Simulation summary

We ran BEEF-vdW on Ta_Mo× in TiMo2TaS8 (space group P-6m2, hexagonal) (supercell size: 36 atoms, reference: pure elements) (remark: doubtful: it includes the strain energy of another functional's geometry) and found that its formation energy is -0.6 eV.
When Sn_Pb× (next to 6 S) in Pb4SnS4Se (space group C2/m, monoclinic) (supercell size: 30 atoms, reference: pure elements) is calculated with TPSS (remark: doubtful: it includes the strain energy of another functional's geometry), the formation energy is 0.3 eV.
We ran r2SCAN+SOC on As_Te× (site 2 of 2) in TlAsTe2 (space group R3m, rhombohedral) (supercell size: 28 atoms, reference: pure elements) (remark: doubtful: it includes the strain energy of another functional's geometry) and found that its formation energy is 0.6 eV.
We ran PET-OMat-S+D3(BJ) (machine-learned potential) on V_K× in ordered Rb0.75K0.25H (space group Pm-3m, cubic) (supercell size: 32 atoms, reference: pure elements) and found that its formation energy is 1.8 eV.
We ran HSE06 on Ti_Rh× in YTi2Rh2 (space group I4/mmm, tetragonal) (supercell size: 25 atoms, reference: pure elements) (remark: doubtful: it includes the strain energy of another functional's geometry) and found that its formation energy is 3.1 eV.
We ran HSE06 on a neutral P vacancy (next to 1 Al and 3 Ga) in Ga2Al2NP3 (space group R3m) (32-atom cell, from the pure elements) (remark: doubtful: it includes the strain energy of another functional's geometry) and found that its formation energy is 3.3 eV.
We ran PET-OMat-S (machine-learned potential) on v_In× in Sc2VInN (space group P4/mmm, tetragonal) (supercell size: 30 atoms, reference: pure elements) and found that its formation energy is 2.5 eV.
We ran optB88-vdW on V_Al× (site 3 of 3) in Zr2NiAl8 (space group P4/mmm, tetragonal) (supercell size: 44 atoms, reference: pure elements) (remark: doubtful: it includes the strain energy of another functional's geometry) and found that its formation energy is 1.1 eV.
When a neutral S-on-Re antisite (next to 6 S) in MoReS3Se (space group Cm) (24-atom cell, from the pure elements) is calculated with optB88-vdW (remark: doubtful: it includes the strain energy of another functional's geometry), the formation energy is 3.3 eV.
We ran PET-OMAD-S (machine-learned potential) on V_Pd× in HfPd4In3 (space group I4/mmm, tetragonal) (supercell size: 32 atoms, reference: pure elements) and found that its formation energy is 1.4 eV.
We ran PBEsol on V_In× (9-fold site) in Ca3In4Ge2 (space group P31m, trigonal) (supercell size: 27 atoms, reference: pure elements) (remark: doubtful) and found that its formation energy is 0.3 eV.
When V_Au× (site 5 of 5) in Mg3Au12In (space group P4/mmm, tetragonal) (supercell size: 32 atoms, reference: pure elements) is calculated with r2SCAN+rVV10, the formation energy is 0.5 eV.
We ran rMS-RPBEl on As_In× (site 1 of 2) in InGa2N2As (space group P3m1, trigonal) (supercell size: 48 atoms, reference: pure elements) (remark: doubtful: it includes the strain energy of another functional's geometry) and found that its formation energy is 2.2 eV.
We ran HSE06 on V_S× in Y2SSe2 (space group Cmcm, orthorhombic) (supercell size: 30 atoms, reference: pure elements) (remark: doubtful: it includes the strain energy of another functional's geometry) and found that its formation energy is 4.6 eV.
When Ir_Ge× (5-fold site) in Ir5Ge7 (space group I4mm, tetragonal) (36-atom cell, Ge-rich growth conditions) is calculated with HSE06 (remark: doubtful: it includes the strain energy of another functional's geometry), the formation energy is 4.2 eV.
We ran vdW-DF-C09 on V_Mn× in Sc2Mn3Al (space group R-3m, rhombohedral) (supercell size: 24 atoms, reference: pure elements) (remark: doubtful: it includes the strain energy of another functional's geometry) and found that its formation energy is 2.4 eV.
We ran r2SCAN+D3(BJ)-ATM on Cu_i× in CaSe2O5 (space group C2/c, monoclinic) (supercell size: 32 atoms, reference: pure elements) (remark: doubtful: it includes the strain energy of another functional's geometry) and found that its formation energy is 1.6 eV.
We ran HSE06 on a neutral O vacancy in Y3O (space group P6322) (24-atom cell, Y-rich) (remark: doubtful: it includes the strain energy of another functional's geometry) and found that its formation energy is 0.0 eV.
We ran r2SCAN on V_As× (site 3 of 3) in Ga6AlAs5Sb2 (space group I-4m2, tetragonal) (supercell size: 28 atoms, reference: pure elements) and found that its formation energy is 3.3 eV.
When Pd_i× in YPd2Si (space group P63/mmc, hexagonal) (supercell size: 32 atoms, reference: pure elements) is calculated with r2SCAN, the formation energy is -0.3 eV.
When H_i× in tetragonal Na3SbS4 (supercell size: 32 atoms, reference: pure elements) is calculated with HSE06, the formation energy is 0.9 eV.
We ran r2SCAN+rVV10 on V_Sr× (site 1 of 2) in Sr3Fe2GaO9 (space group P-3m1, trigonal) (supercell size: 45 atoms, reference: pure elements) and found that its formation energy is 9.6 eV.
We ran PBEsol on Ca_Fe× in Ba3CaFe2O9 (space group P-3m1, trigonal) (supercell size: 30 atoms, reference: pure elements) and found that its formation energy is 2.1 eV.
When Zr_Pd× (site 1 of 5) in ScZr3Pd12 (space group P4/mmm, tetragonal) (supercell size: 32 atoms, reference: pure elements) is calculated with BEEF-vdW (remark: doubtful: it includes the strain energy of another functional's geometry), the formation energy is 2.7 eV.